First-principles data

orthorhombic ZnPd<sub>8</sub>Mg<sub>2</sub> (Cmmm), Cd-on-Mg substitution, 1 in 6 by DFT-PBEsol → substitutional energy 0.81 eV
monoclinic In<sub>4</sub>NP<sub>2</sub>As (Pm), Se-on-As substitution, 1 in 4 by r2SCAN+rVV10 → substitutional energy -0.97 eV
scheelite-type VYO<sub>4</sub>, Au-on-vanadium substitution, 1 in 4 by SCAN+rVV10 (remark: doubtful: it includes the strain energy of another functional's geometry) → substitutional energy 12.37 eV
monoclinic PtRh<sub>2</sub>YB (P2/m), La-on-Y substitution, 1 in 6 by optB88-vdW (remark: doubtful: it includes the strain energy of another functional's geometry) → substitutional energy 0.47 eV
L12-ordered Pt<sub>3</sub>Co, Be-on-Co substitution, 1 in 8 by MACE-MPA-0 (machine-learned potential) → substitutional energy -0.84 eV
trigonal Al<sub>2</sub>Nb<sub>4</sub>CN (P-3m1), Ta-on-Nb substitution (next to 3 C), 1 in 16 by PET-OMAD-S (machine-learned potential) → substitutional energy -0.06 eV
M-type TaLuO<sub>4</sub> (C2/c), Zn-on-Ta substitution, 1 in 4 by OFR2 (remark: doubtful: it includes the strain energy of another functional's geometry) → substitutional energy 10.66 eV
Ru3Sn7 (Im-3m), Pd substituting for Ru, 1 in 12 by MACE-MPA-0 (machine-learned potential) → substitutional energy -0.42 eV
hexagonal SnCoMg<sub>2</sub> (P6<sub>3</sub>/mmc), Sb-on-Sn substitution, 1 in 8 by DFT-HSE06 (remark: doubtful: it includes the strain energy of another functional's geometry) → substitutional energy -0.68 eV
orthorhombic BiCuSe<sub>2</sub> (Pnma), As-on-Se substitution (4-fold site), 1 in 16 by DFT-PBEsol → substitutional energy 1.01 eV
Ba3Ta4O12 (Im-3m), Nb substituting for Ta, 1 in 8 by DFT-r2SCAN → substitutional energy 0.34 eV
hexagonal CdRbCO<sub>3</sub>F (P-6c2), Na-on-Rb substitution, 1 in 6 by optB88-vdW (remark: doubtful: it includes the strain energy of another functional's geometry) → substitutional energy 0.82 eV
B2 RhAl (Pm-3m), Pb substituting for Rh, 1 in 16 by PET-OMat-S (machine-learned potential) → substitutional energy 5.57 eV
tetragonal CuUBa<sub>2</sub>O<sub>6</sub> (I4/m), F-on-O substitution (4-fold site), 1 in 18 by SevenNet-0 (machine-learned potential) → substitutional energy -1.37 eV
cubic FeRuTiGe (F-43m), Si-on-Ge substitution, 1 in 8 by DFT-r2SCAN → substitutional energy -0.86 eV
hexagonal Al<sub>3</sub>NiIr<sub>2</sub>Ti<sub>3</sub> (P-62m), Si-on-Al substitution, 1 in 9 by DFT-r2SCAN → substitutional energy -0.15 eV